According to r2SCAN, CaMn2Bi2 (P21/m) has a one-dimensional rms displacement of Ca atoms at 0 K of 0.057 Å, a one-dimensional rms displacement of Mn atoms at 0 K of 0.053 Å and a one-dimensional rms displacement of Bi atoms at 0 K of 0.038 Å.